Computed values

## trigonal AsSeCl [P3m1, no. 156], (0001)-plane biaxial strain: +3%
r²SCAN+D4 results
volume per atom: 25.0 Å³/atom

## hexagonal LiBaSb [P-6m2, no. 187]
PBEsol results
density: 4.777 g/cc
average nearest-neighbour interatomic distance: 3.039 angstrom
lattice parameter a: 4.762 angstrom
unit-cell parameter c: 4.709 angstrom
average nearest-neighbor distance at the 3-coordinate Sb site: 2.749 angstrom

## monoclinic Lu₂B₂O₄SeS [Cm, no. 8]
PBEsol results
formation enthalpy: -2.48 eV/atom

## cubic YLaAgCu [F-43m, no. 216]
HSE06 results
remark: doubtful
avg. Fermi velocity vF: 4.766 10⁵ m/s

## rhombohedral TaNbC₂ [R3m, no. 160]
optB88-vdW results
N(E) within ~0.2 eV of EF: 0.098 states/eV per atom

## MoTaV2Ge2 [P4mm]
PET-OMAD-S (machine-learned potential) results
remark: doubtful: the cell is unstable against strain in DFT
single-crystal elastic constant C11: 176.5 GPa
single-crystal elastic constant C12: 270.2 GPa
single-crystal elastic constant C13: 121.8 GPa
single-crystal elastic constant C33: 358.6 GPa
single-crystal elastic constant C44: 64.12 GPa

## half-Heusler TiRhBi
r2SCAN results
lattice parameter a: 6.237 angstrom
density: 9.850 g/cc
average nearest-neighbour interatomic distance: 2.701 angstrom

## tetragonal MgCd₂S₂Se [I-4m2, no. 119]
PBE0 results
theoretical minimum direct band gap: 3.030 eV

## tetragonal Au₂ZnSiS₄ [I-4, no. 82]
MACE-MPA-0 (machine-learned potential) results
remark: without LO-TO splitting
highest-frequency Γ mode without LO–TO splitting: 417 cm^-1

## trigonal Ge₃Si₂C [P3m1, no. 156], (11-20)-plane biaxial strain: +0.8%
PBEsol results
theoretical energy band gap: 0.00 eV

## Na2CaGeCl6 [R3], -1.5% biaxial strain in the (0001) plane
HSE06 results
theoretical energy band gap: 5.05 eV

## hexagonal CsLiTe [P-6m2, no. 187]
PBEsol results
theoretical minimum direct band gap: 2.046 eV